Simulation summary

r2SCAN+DMFT at 600 K with no U on the anions, paramagnetic, from the conductivity under 0.5 eV predicts that trigonal Ti3O (P-31c) has a DMFT plasma energy from the partial conductivity sum rule with a cutoff of 0.5 eV of 2.62 eV.